Calculated properties

Within MACE-MPA-0 (machine-learned potential), a (11-20)-oriented Sc4GaC2Sb surface in P-6m2, no. 187 (6.6 Å thin film) is found to have a surface energy of 1.2 J/m².

a (1 1 0)-oriented Sc5Pd4Au surface in P4/mmm, no. 123 (9.2 Å thin film) was studied in PET-OMat-S (machine-learned potential), where its surface energy equals 1.1 J/m².

a (1 0 0)-oriented InGa2As2Sb surface in I-4m2, no. 119 (8.4 Å thin film) was studied in r²SCAN+SOC (remark: doubtful: it includes the strain energy of another functional's geometry), where its surface energy equals 0.6 J/m².

Within HSE06, a (1 1 0)-oriented Al2GeTe surface in I-42d, no. 122 (10.5 Å thin film) is found to have a surface energy of 0.7 J/m².

The (010) surface of Mo2Si3C5 in Imm2 (7.6 Å film) was studied in HSE12s (remark: doubtful: it includes the strain energy of another functional's geometry), where its surface energy equals 1.4 J/m².

The (010) surface of ScZrGa4 in Imm2 (6.6 Å film) was studied in PET-OMAD-S (machine-learned potential), where its surface energy equals 1.5 J/m².

The (100) surface of NbRu3 in I4/mmm (7.7 Å film) was studied in PBEsol, where its surface energy equals 3.0 J/m².

Within WC, a (1 0 0)-oriented Cu2Ge surface in P4/nmm, no. 129 (9.2 Å thin film) (remark: doubtful: it includes the strain energy of another functional's geometry) is found to have a surface energy of 1.4 J/m².

Within sX-LDA, a (1 0 0)-oriented RbSrCl2Br surface in P4/mbm, no. 127 (3.8 Å thin film) (remark: doubtful: it includes the strain energy of another functional's geometry) is found to have a surface energy of 0.3 J/m².

a (11-20)-oriented TlCrVI6 surface in P312, no. 149 (3.5 Å thin film) was studied in LDA (remark: doubtful: it includes the strain energy of another functional's geometry), where its surface energy equals 0.3 J/m².

Within vdW-DF-C09, a (1 1 0)-oriented CaZr4Zn5 surface in P4/mmm, no. 123 (9.5 Å thin film) (remark: doubtful: it includes the strain energy of another functional's geometry) is found to have a surface energy of 1.9 J/m².

The (010) surface of Mg2Cd3Se2Te3 in Cm (8.9 Å film) was studied in r2SCAN, where its surface energy equals 0.3 J/m².

a (1 0 0)-oriented Rb2MgHF3 surface in Immm, no. 71 (4.0 Å thin film) was studied in MS0 (remark: doubtful: it includes the strain energy of another functional's geometry), where its surface energy equals 0.3 J/m².

The (10-11) surface of Pt4Ag in R-3m (7.2 Å film) was studied in vdW-DF-C09 (remark: doubtful: it includes the strain energy of another functional's geometry), where its surface energy equals 2.4 J/m².

Within HISS+SOC, a (0 0 1)-oriented YMoN3 surface in C2/c, no. 15 (11.5 Å thin film) (remark: doubtful: it includes the strain energy of another functional's geometry) is found to have a surface energy of 1.6 J/m².

Within PBEsol, the (110) surface of SnCoGe in F-43m (18.7 Å film) is found to have a surface energy of 1.1 J/m².

The (10-11) surface of Zr5C4 in R-3m (11.5 Å film) was studied in r2SCAN, where its surface energy equals 3.2 J/m².

Within HSE06, the (110) surface of TaRuAu in I4mm (11.7 Å film) (remark: doubtful: it includes the strain energy of another functional's geometry) is found to have a surface energy of 2.2 J/m².

Within SevenNet-0 (machine-learned potential), a (0 0 1)-oriented La2In surface in Pnma, no. 62 (19.5 Å thin film) is found to have a surface energy of 0.6 J/m².

The (100) surface of Ni4Cu3 in I4/mmm (4.9 Å film) was studied in PBEsol, where its surface energy equals 2.4 J/m².

a (0 1 0)-oriented Ga4N2PAs surface in Cm, no. 8 (5.3 Å thin film) was studied in r²SCAN+D4 (remark: doubtful: it includes the strain energy of another functional's geometry), where its surface energy equals 0.7 J/m².

a (11-20)-oriented ordered Hg0.25Zn0.75S surface in P3m1, no. 156 (3.9 Å thin film) was studied in PET-OMAD-S (machine-learned potential), where its surface energy equals 0.3 J/m².

a (1 0 0)-oriented CuNb2O6 surface in P-1, no. 2 (14.6 Å thin film) was studied in MACE-MPA-0 (machine-learned potential) (remark: not the ground state), where its surface energy equals 0.6 J/m².

Within HSE12s, the (010) surface of PdAg4Sn in C2/m (8.5 Å film) (remark: doubtful: it includes the strain energy of another functional's geometry) is found to have a surface energy of 0.8 J/m².

Within r2SCAN, a (1 0 0)-oriented Zn2Ge3O8 surface in C2/m, no. 12 (14.4 Å thin film) is found to have a surface energy of 0.6 J/m².

a (0 1 0)-oriented NbVC surface in C2/m, no. 12 (9.0 Å thin film) was studied in r2SCAN, where its surface energy equals 3.1 J/m².

The (001) surface of Sc6Ru5Ge in Immm (13.5 Å film) was studied in r2SCAN, where its surface energy equals 2.2 J/m².

Within PET-OMat-S (machine-learned potential), a (0 0 1)-oriented Al12Si surface in Im-3, no. 204 (11.4 Å thin film) is found to have a surface energy of 0.8 J/m².

Within HSEsol, a (1 1 0)-oriented B2 ThSe surface (15.3 Å thin film) (remark: doubtful: it includes the strain energy of another functional's geometry) is found to have a surface energy of 1.3 J/m².

a (1 0 0)-oriented Ag4Cu3 surface in I4mm, no. 107 (4.2 Å thin film) was studied in EAM (force field), where its surface energy equals 1.2 J/m².

The (100) surface of ScHf2Zn9 in C2/m (4.2 Å film) was studied in HSE06 (remark: doubtful: it includes the strain energy of another functional's geometry), where its surface energy equals 1.5 J/m².

The (110) surface of Ba2Sr6Ca in C2/m (10.8 Å film) was studied in r2SCAN, where its surface energy equals 0.4 J/m².